Ca2O6TiZr (Amm2, no. 38) was studied in rSCAN (remark: doubtful: it includes the strain energy of another functional's geometry), where its formation energy from the elements equals -3.45 eV atom⁻¹.
Ga3InSb4 (Amm2, no. 38) was studied in PBE, where its formation energy from the elements equals -0.14 eV atom⁻¹.
Li2Na2Se3Te (P3m1, no. 156) was studied in r2SCAN+D4 (remark: doubtful: it includes the strain energy of another functional's geometry), where its formation energy from the elements equals -0.94 eV atom⁻¹.
PtNi3GeSi3 (Pm) was studied in r2SCAN, where its formation energy from the elements equals -0.46 eV atom⁻¹.